Zn4HfSnO8 in P2/m, monoclinic, nitrogen incorporated on the oxygen sublattice (next to 2 Sn and 2 Zn), 1-in-16 replacement | DFT (r2SCAN) | substitutional energy 4.72 eV
Ca2MgZnBi4 in I-4m2, tetragonal, neutral vacancy on the calcium sublattice, 32-atom host supercell, chemical potentials taken from the elemental phases | r2SCAN+rVV10 | ΔE_f 2.80 eV
K2HfH4F2 in Amm2, orthorhombic | DFT (r2SCAN) | atomic volume 12.6 Å³ per atom
Hf5S6Se2Te2 in Cm, monoclinic, vanadium incorporated on the hafnium sublattice (next to 4 S, 1 Se and 1 Te), 1-in-10 replacement | HSE06+D3(BJ) (remark: doubtful: the moment doesn't fit the electron count, so bands are partly filled on this k-mesh) | calculated energy gap between occupied and unoccupied states 0.000 eV | total magnetic moment per cell 1.5 Bohr magnetons | largest atomic spin magnetic moment 1.836 Bohr magnetons
Ni12AlAs3 in P4/mmm, tetragonal | DFT (LDA) | electronic density of states near the Fermi level (within about 0.4 eV) 0.749 states/eV per atom
LaPtAuSi2 in P4/nmm, tetragonal | DFT-PBEsol | atomic volume 18.5 Å³ per atom
Sc5N4 in R-3m, rhombohedral | DFT (r2SCAN) | electronic density of states near the Fermi level (within about 0.4 eV) 0.335 states/eV per atom
(100)-oriented ordered Cd0.6Hg0.4Te surface in Imm2, orthorhombic, t_film = 6.9 Å | r2SCAN+D3(BJ) | VBM depth below vacuum 5.32 eV
CuNiO2 in I4_122, tetragonal | PBEsol+DMFT | largest long-lived d-shell local moment in the paramagnetic state 1.800 Bohr magnetons | maximum instantaneous local moment of a d shell 1.855 Bohr magnetons
Pb13SbSn2S16 in P1, triclinic | DFT-PBEsol | cell length a 8.287 Å | b-axis lattice constant 8.307 Å | lattice parameter c 11.78 Å
double perovskite Ba2CoReO6, technetium incorporated on the rhenium sublattice, 1-in-4 replacement | DFT-PBEsol (remark: not the ground state) | total magnetic moment per cell 8 Bohr magnetons | largest atomic spin magnetic moment 2.360 Bohr magnetons
(100)-oriented TiNb7 surface in I4/mmm, tetragonal, t_film = 9.2 Å | AM05 (remark: doubtful: it includes the strain energy of another functional's geometry) | surface formation energy 2.34 J/m^2
(010)-oriented YRh2Bi2 surface in Pmmn, orthorhombic, t_film = 7.1 Å | rev-vdW-DF2 | calculated energy gap 0.00 eV
LaAuGa2 in R-3m, rhombohedral, germanium incorporated on the gallium sublattice, 1-in-16 replacement | vdW-DF-cx (remark: doubtful: it includes the strain energy of another functional's geometry) | substitutional energy -0.06 eV
CrPS3Te, zinc incorporated on the chromium sublattice in a sheet, 1-in-6 replacement | HISS | calculated largest spacing between adjacent energy levels near the Fermi level 1.861 eV | calculated energy gap between occupied and unoccupied states 0.505 eV | total magnetic moment per cell 14 Bohr magnetons | largest atomic spin magnetic moment 3.095 Bohr magnetons
EuHg3, (0001)-oriented slab, ≈8-Å-thick layer | DFT (LDA) (remark: not the ground state) | magnetic moment 1.86 μ_B/atom
MgSn2HgSe4 in P2/m, monoclinic, neutral vacancy on the tin sublattice (site 1 of 2), 32-atom host supercell | SG4 | electronic density of states near the Fermi level (within about 0.4 eV) 0.198 states/eV per atom
Co2Pt, (001) film, about 11 Å thick, with Fe for the outermost Co | PBEsol+DMFT | largest long-lived d-shell local moment in the paramagnetic state 2.724 Bohr magnetons | maximum instantaneous local moment of a d shell 2.902 Bohr magnetons
TaFe4In in F-43m, cubic, neutral tantalum on the iron site, 24-atom host supercell, chemical potentials taken from the elemental phases | rMS-RPBEl (remark: doubtful: it includes the strain energy of another functional's geometry) | ΔE_f 1.22 eV
β-trisilicon tetranitride in P6_3/m, hexagonal, cadmium incorporated on the silicon sublattice, 1-in-18 replacement | DFT (r2SCAN) | calculated largest spacing between adjacent energy levels near the Fermi level 4.258 eV | calculated energy gap between occupied and unoccupied states 0.000 eV; vs measured: undoped Si3N4 (amorphous): band gap 5.0 eV (stoichiometric)
SnPt2SSe5 in Cm, monoclinic | rVV10 | electronic density of states near the Fermi level (within about 0.4 eV) 0.158 states/eV per atom
Y2Pd3CuGa4 in P-4m2, tetragonal, neutral vacancy on the palladium sublattice (5-fold site), 30-atom host supercell | DFT (r2SCAN) | electronic density of states near the Fermi level (within about 0.4 eV) 0.533 states/eV per atom
Ba2AlSiP in P-1, triclinic, neutral vacancy on the phosphorus sublattice, 30-atom host supercell, chemical potentials taken from the elemental phases | GAM (remark: doubtful: it includes the strain energy of another functional's geometry) | ΔE_f 1.62 eV
TiPdIn in P6_3/mmc, hexagonal | hybrid DFT (HSE06) (remark: doubtful: it includes the strain energy of another functional's geometry) | formation energy -0.55 eV/atom
Ti5Ru6As in Immm | DFT-PBEsol | atomic volume 14.0 Å³ per atom
Fe3Ge in Pm-3m, cubic | hybrid DFT (HSE06) | calculated energy gap 0.00 eV
WSSe in Pnma, orthorhombic, 2D sheet, layer count 1 | DFT (r2SCAN) | VBM depth below vacuum 5.57 eV
GdOs2Si2 in I4/mmm, tetragonal, molybdenum incorporated on the osmium sublattice, 1-in-10 replacement | hybrid DFT (HSE06) | electronic density of states near the Fermi level (within about 0.4 eV) 0.422 states/eV per atom | DOS spin polarization near E_F -4.61 % | total magnetic moment per cell 35.79 Bohr magnetons | largest atomic spin magnetic moment 7.130 Bohr magnetons
Pb3SnSSe3 in Pmm2, P substituting for Se (site 2 of 3), 1 in 12 | SevenNet-l3i5 (machine-learned potential) | substitutional energy 1.11 eV
Mg3CdHg4Se8 in C2 | PET-OMat-S (machine-learned potential) (remark: doubtful: it relaxed to a cell whose proportions differ from the given one's by over 8%) | Debye characteristic temperature from elastic data 124.7 K
(11-20)-oriented Zr2GaN surface in R3m, rhombohedral, t_film = 6.4 Å | DFT (r2SCAN) | electronic density of states near the Fermi level (within about 0.2 eV) 0.683 states/eV per atom
(110)-oriented CdHg2Te3 surface in F222, orthorhombic, t_film = 9.0 Å | PET-MAD-S 1.6 (machine-learned potential) | surface formation energy 0.01 J/m^2